Computed values

Within SCAN, FeIr6Pt [P4/mmm, #123] is found to have a mean density of states in a window of roughly ±0.2 eV centred on E_F of 1.035 states/eV per atom, a spin polarization P close to the Fermi level of 12.82 % and a largest atomic spin magnetic moment of 3.209 μ_B.
Pt7Au [Fm-3m] was studied in r2SCAN+SOC, where its atomic volume equals 16 Å³ per atom.